Simulation summary

AlSc3Te6 in R-3, rhombohedral; DFT-r2SCAN; elastic Debye temperature θ_D: 237.9 K
Pd3Co3Fe in Imm2, orthorhombic, (1 0 0) facet, 6.6 Å thick film; DFT-r2SCAN; mean density of states in a window of roughly ±0.2 eV centred on E_F: 0.636 states/eV per atom; electron spin polarization in an energy window around E_F: -52.61 %; max. atomic spin moment m_s: 3.231 μB
ZrICl in C2/m, monoclinic, ultrathin sheet, number of layers: 2; r2SCAN+D3(BJ); IP: 4.26 eV
hexagonal WN in P-6m2, hexagonal, Se at the N position (Se_N), substituted fraction x = 1/18; DFT-PBEsol; mean density of states in a window of roughly ±0.4 eV centred on E_F: 0.503 states/eV per atom
Cd4BeS5 in I-4, tetragonal; DFT-r2SCAN; hole effective mass m_h* harmonically averaged over directions: 0.417 m0
TlKO in C2/m, monoclinic; HSEsol; calculated smallest valence-to-conduction band gap at the same k-point: 2.508 eV
Ga3Rh4Cr in R-3m, rhombohedral, neutral antisite Ga on the Rh sublattice (Ga_Rh) (8-fold site), 32-atom simulation cell; r2SCAN+rVV10; mean density of states in a window of roughly ±0.4 eV centred on E_F: 0.462 states/eV per atom; electron spin polarization in an energy window around E_F: 36.57 %; net spin magnetic moment per cell: 14.41 μB; max. atomic spin moment m_s: 3.215 μB
NiIn5 in I4/mcm; N12; mean density of states in a window of roughly ±0.4 eV centred on E_F: 0.368 states/eV per atom
ZnSrO2 in Pna21, orthorhombic, N at the O position (N_O) (site 1 of 2), substituted fraction x = 1/16; GAM (remark: doubtful: it includes the strain energy of another functional's geometry); energy of substitution: 5.89 eV
Cd4HgS3Se2 in Imm2, (100) surface, 8.4 Å film; PET-MAD-S 1.6 (machine-learned potential); E_surf: 0.35 J/m^2
In5N4P in R3m, rhombohedral, (11-20) facet, 5.4 Å thick film; HSE12; calculated smallest valence-to-conduction band gap at the same k-point: 1.577 eV
Mo2TlO2Cl7 in P-1, triclinic, neutral Mo self-interstitial (Mo_i), 24-atom simulation cell; DFT-PBEsol (remark: doubtful); net spin magnetic moment per cell: 6 μB
HP-Bi2O3, Pd at the Bi position (Pd_Bi) (5-fold site), 6.25% Pd doping; DFT-r2SCAN; length of lattice vector a: 7.727 Å; c lattice constant: 6.083 Å; average nearest-neighbor distance at the 5-coordinate dopant site: 2.079 Å; relative change in volume per atom: -0.692 %
PdCs2TeO6 in P-3m1, trigonal, (11-20) facet, 6.4 Å thick film; SevenNet-0 (machine-learned potential); E_surf: 0.16 J/m^2
CuNiCo2 in P3m1, trigonal, (11-20) facet, 7.4 Å thick film; DFT-HSE06; mean density of states in a window of roughly ±0.2 eV centred on E_F: 0.187 states/eV per atom; max. atomic spin moment m_s: 2.205 μB
Sn3TaS4Se4 in Pm, monoclinic, ultrathin sheet, number of layers: 3; HSE06+D3(BJ) (remark: doubtful); vacuum work function: 5.46 eV
TiVN in P3m1, (11-20) surface, 8.7 Å film; DFT-PBEsol; mean density of states in a window of roughly ±0.2 eV centred on E_F: 0.677 states/eV per atom; electron spin polarization in an energy window around E_F: 12.60 %; max. atomic spin moment m_s: 0.512 μB
Ni2PdS4 in I41/amd, tetragonal, neutral Ni vacancy (V_Ni), 28-atom simulation cell, with respect to the elemental phases; DFT-PBEsol; defect formation energy: 2.71 eV
Pt12HfSc3 in P4/mmm, tetragonal, neutral Pt vacancy (V_Pt) (site 1 of 5), 32-atom simulation cell, with respect to the elemental phases; rMS-RPBEl (remark: doubtful: it includes the strain energy of another functional's geometry); defect formation energy: 2.49 eV
Zr5Sb3P in P63/mcm, hexagonal, neutral P vacancy (V_P), 36-atom simulation cell; r2SCAN+SOC; mean density of states in a window of roughly ±0.4 eV centred on E_F: 0.527 states/eV per atom
Ge6C in C2/m, monoclinic; optB88-vdW; mean density of states in a window of roughly ±0.4 eV centred on E_F: 0.065 states/eV per atom
Sc6GeSe2S3 in C2/m, (010) surface, 11.2 Å film; DFT-PBEsol; vacuum work function: 3.20 eV
Ni3Pt4Co2 in C2/m, monoclinic; DFT-PBEsol; min. optical phonon freq. at Γ (imag. as negative): 65.40 cm-1
PtCa3Sr in Pm-3m, cubic; DFT-PBEsol; mean density of states in a window of roughly ±0.4 eV centred on E_F: 0.661 states/eV per atom; G_VRH: 17.01 GPa; modulus of elasticity (Hill average): 43.01 GPa; elastic stiffness constant C11: 62.52 GPa; elastic stiffness constant C12: 14.32 GPa; elastic stiffness constant C44: 13.43 GPa
AlFeLa2O6 in I4/m, tetragonal, neutral La vacancy (V_La), 40-atom simulation cell; PBEsol+SOC (remark: not the ground state; doubtful); net spin magnetic moment per cell: 7.085 μB; max. atomic spin moment m_s: 1.504 μB; maximum absolute local orbital moment: 0.075 μB
SnZn3Ca4 in R-3m, rhombohedral, (10-10) facet, 4.5 Å thick film; DFT-r2SCAN; average nearest-neighbour interatomic distance: 2.931 Å; distance between the top and bottom atomic planes of the slab: 3.505 Å; minimum nearest-neighbour distance: 2.609 Å
Ag5F4Br in I4/m, tetragonal, (1 0 0) facet, 7.8 Å thick film; BEEF-vdW (remark: doubtful: the cells may differ in a second way, such as a distortion that only some of them made, so their differences needn't come from the stated change); electron affinity (EA): 4.94 eV
Ba4SbSe2Br in I4/mmm, tetragonal, neutral Br vacancy (V_Br), 32-atom simulation cell, with respect to the elemental phases; DFT-HSE06 (remark: doubtful: it includes the strain energy of another functional's geometry); defect formation energy: 4.22 eV
PdV in P4/nmm, tetragonal, (1 0 0) facet, 9.2 Å thick film; DFT-PBEsol; magnetic moment per atom: 0.24 μB per atom
PdErAsP in P4/nmm, tetragonal; SevenNet-0 (machine-learned potential); heat of formation: -0.99 eV per atom
GeBiSbTe4 in Pm; rev-vdW-DF2; heat of formation: -0.14 eV per atom
TiZr3As4 in P3m1, trigonal, (11-20) facet, 3.7 Å thick film; DFT-r2SCAN; mean density of states in a window of roughly ±0.2 eV centred on E_F: 0.513 states/eV per atom